First-principles data

| Formula | Space group | Method | Remark | Reciprocal of the direction-averaged inverse hole effective mass [mₑ] |
|---|---|---|---|---|
| P2S5 (diphosphorus pentasulfide) | Fdd2, orthorhombic | DFT-r2SCAN | doubtful | 1.483 |